DFT results

At the SCAN level, orthorhombic MgPb2SbAs [Cmc21] (remark: doubtful: it includes the strain energy of another functional's geometry) shows a formation energy per atom of -0.15 eV/atom.

According to PBEsol, orthorhombic Mn3Pt2PdNi2 intermetallic [Pmmm] has a volume of 13.1 Å^3/atom.

According to r2SCAN, orthorhombic gadolinium cobalt lead silicide (GdCoPbSi2) [Aem2] (P = 7.5 GPa) has a net spin moment of 1.39 μB/atom.

At the PET-OMat-S (machine-learned potential) level, L21 AlCo2Zr shows a volume of 13.9 Å^3/atom.

According to HSE06, orthorhombic hafnium niobium nickel germanide (Hf2NbNi4Ge4) [Immm] has a density of electronic states g(E) within roughly 0.4 eV on either side of the Fermi level of 0.339 states/eV per atom.

According to LDA, tetragonal iron aluminum germanide (FeAlGe) [P4/nmm] has a density of electronic states g(E) within roughly 0.2 eV on either side of the Fermi level of 0.611 states/eV per atom.

According to vdW-DF2, Sc3InO [Pm-3m] has an isotropic Poisson ratio (VRH) of 0.262, a longitudinal wave speed cL in a polycrystal of 5.717 km/s, an isotropic aggregate VS of 3.245 km/s and a θD from the mean sound velocity of 404.9 K.

At the BLYP level, tetragonal magnesium lanthanum iridium germanide (MgLaIrGe2) [I-4m2] ([001] axis strained uniaxially by +1.2%) shows a volume of 21.2 Å^3/atom.

At the GW (G₀W₀@r2SCAN) level, monoclinic cesium calcium zinc sulfide (Cs2CaZn2S4) [C2/m] shows a computed minimum direct band gap of 4.228 eV.

At the PET-OMat-S (machine-learned potential) level, orthorhombic Nb3V5Ni intermetallic [Imm2] shows a lowest zone-centre optic mode frequency (negative when imaginary) of 111.0 cm⁻¹.

According to r2SCAN, Ag2CuInS4 [I-42m] (-0.8% biaxial strain in the (001) plane) has a relative change in the (001) interplanar spacing of 1.123 %.

At the HSE06 level, tetragonal cadmium zinc selenide (Cd4ZnSe5) [I-4] shows an a-axis length of 9.566 Å, a unit cell dimension c of 6.057 Å, a density of 5.452 g/cm^3, a mean NN distance of 2.566 Å, a d_min(Zn–first shell) of 2.480 Å and a first-shell Zn bond distance (max.) of 2.480 Å.

At the HSE06 level, titanite-type CaGe2O5 [C2/c] (+2.4% equibiaxial strain in (100), other strain components zero) shows a computed minimum direct band gap of 4.031 eV.

At the r2SCAN+D4 level, C14H14Cl2N2OHg [P-1] shows a computed E_gap of 2.23 eV.

According to WC, CdHg2ZnTe4 [R3m] has a computed E_gap of 0.00 eV.

At the HSE06 level, Nb2CrMn3Co6 [C2/m] shows a computed E_gap of 0.00 eV.